Calculated properties

Task: estimate the r2SCAN result for Ba3Sc4O9 in R-3.
Answer: calculated density 5.30 g/cm3, formation energy with respect to competing phases -15 meV atom⁻¹ and cohesion energy 6.51 eV/atom

Q: What does r2SCAN+rVV10 give for Ga3AlO6 in Pna21?
A: The electron DOS mass is 0.30 m_e, the m*_DOS,h is 9.23 m_e, the closest approach in energy of the next band to the lowest conduction band in the vicinity of the CBM is 2.05 eV, the minimum directional electron effective mass is 0.30 m_e, the largest principal value of the conduction-band effective mass tensor is 0.31 m_e and the energy separation between the CBM and the opposite-spin conduction band edge is 0.00 eV.

Task: estimate the r2SCAN result for Ir2AgP2Br in I4/mmm.
Answer: calculated density 8.80 g/cm3, formation energy with respect to competing phases 104 meV atom⁻¹, cohesion energy 4.69 eV/atom and density of states at the Fermi energy 0.30 per eV per atom

Task: estimate the r2SCAN result for Pb2BeSi2O7 in P42/mnm.
Answer: optical permittivity ε_opt 3.88, lowest optical phonon frequency at Γ -20 cm⁻¹ and highest phonon frequency at Γ with the non-analytical term correction 1065 cm⁻¹

Task: estimate the r2SCAN+rVV10 result for HgCdS2 in P3m1.
Answer: ΔH_f -0.49 eV/atom

Task: estimate the the study of doping limits (r2SCAN, against HSE06's band edges) result for InGeSiAs in Cc.
Answer: p-type doping limit above the VBM 0.04 eV and E_C − E_F at the n-type doping limit 0.09 eV

Task: estimate the HSE06 result for OsSeS in P213.
Answer: magnetization M 0.00 μ_B/atom

Q: What does BEEF-vdW, on RPBE's structures give for the (110) surface of Ag8As in I4/mmm (slab: large)?
A: The E_ads of COOH (BEEF-vdW) is -0.27 eV, the E_ads of HCOO (BEEF-vdW) is -0.97 eV and the ΔE(*COOH) − ΔE(*HCOO) from DFT with BEEF-vdW is 0.70 eV.

Q: What does r2SCAN give for the (110) surface of D022 TiAl3?
A: The E_vac − E_F is 4.18 eV.

Q: What does r2SCAN give for Co2ZnB2 in Pmmn?
A: The bulk modulus B_0 is 209 GPa.

Task: estimate the r2SCAN+U result for Mn11As2O16 in C2/m.
Answer: G 52 GPa and elastic modulus 139 GPa

Q: What does r2SCAN give for Pt2ZnGa in P4/mmm?
A: The calculated density is 15.10 g/cm3, the formation energy with respect to competing phases is 76 meV atom⁻¹, the cohesion energy is 4.51 eV/atom and the density of states at the Fermi energy is 0.23 per eV per atom.

Q: What does r2SCAN give for the (110) surface of Tl3TaS4 in I-43m (remark: may be polar)?
A: The specific surface energy is 0.56 J/m^2.

Task: estimate the r2SCAN result for the (010) surface of TaAlSi in Fdd2.
Answer: specific surface energy 2.21 J/m^2

Task: estimate the r2SCAN result for Ta4Tc in I4/m.
Answer: ΔH_f -0.25 eV/atom

Q: What does r2SCAN+U give for a neutral vacancy on the O sublattice (VO) in SrLaNiTaO6 in Pc?
A: The total magnetic moment change ΔM upon vacancy formation is 0.00 μ_B.

Task: estimate the r2SCAN+U result for NiO in I4/m.
Answer: bulk modulus B_0 92 GPa
When NiO (NaCl type, Fm-3m) is measured, the bulk modulus is 196 GPa (mean cation polyhedral modulus, equals crystal's by symmetry).

Task: estimate the r2SCAN+DMFT at 600 K with a fixed double counting result for Fe3Rh2Ga in Immm (double counting: fixed, kelvin: 600).
Answer: magnetic-ion character at the poorer band edge in DMFT, set to 0 if gapless or if a wide band determines the gap 0.00 %

Q: What does r2SCAN give for Nb4W2AgBi in Cmcm?
A: The ΔH_f is 0.06 eV/atom.

Task: estimate the r2SCAN+rVV10 result for BiNb2S4 in Pmc21.
Answer: magnetization M 0.00 μ_B/atom

Task: estimate the r2SCAN result for the (101) surface of VNi14Si in P4/mmm (remark: on the VNi7 side of (101), N next to V, H to Ni).
Answer: E_ads(dissociated NH3, adjacent fragments, r2SCAN) -1.33 eV

Task: estimate the r2SCAN result for the (11-20) surface of Hf2W3Re in R-3m.
Answer: specific surface energy 3.33 J/m^2

Task: estimate the r2SCAN result for the (100) surface of EuPt2Si2 in I4/mmm.
Answer: specific surface energy 1.11 J/m^2

Q: What does r2SCAN+rVV10 give for ScZrCoNi2ZnSb3 in P3m1?
A: The volume is 18.1 Å3/atom.

Task: estimate the HSE06 result for MgAl2O4 in R3m.
Answer: computed VBM–CBM gap 5.27 eV

Task: estimate the r2SCAN result for La2ON in P4/mmm.
Answer: calculated density 7.18 g/cm3, formation energy with respect to competing phases 27 meV atom⁻¹, cohesion energy 6.22 eV/atom and density of states at the Fermi energy 0.29 per eV per atom

Task: estimate the r2SCAN result for Ir4Si in Cmmm.
Answer: calculated density 18.13 g/cm3, cohesion energy 6.74 eV/atom and density of states at the Fermi energy 0.888 per eV per atom

Q: What does r2SCAN give for ZrMnGe in Pnma?
A: The average vacancy-set energy is 2.29 eV.

Q: What does r2SCAN give for Y3GaS6 in Cmc21?
A: The volume is 22.9 Å3/atom.

Task: estimate the r2SCAN result for RuSb2O6 in P42/mnm.
Answer: bulk modulus B_0 190 GPa

Task: estimate the r2SCAN result for Na2ThOs4Si2P2 in I4/mmm (face: (0 0 1)).
Answer: area fraction of {001} facets in the Wulff shape 68 %

Q: What does r2SCAN+U give for a neutral O vacancy in MnHfO3 in Ibca (O-rich)?
A: The ΔE_f is 6.33 eV.